Computed values

crystal & system & method & d_min(Si-Al) at the Si solute [angstrom] & atoms-in-molecules (AIM) charge of the Si solute atom [e] & Voronoi volume of the Si solute [Å³] \\
\hline
Si in fcc Al at the Σ = 11 symmetric tilt boundary, GB plane (332), rotation axis [1-10] & lowest-energy site, one solute atom per 1.12 nm² & r²SCAN & 2.59 & -2.12 & 15.6 \\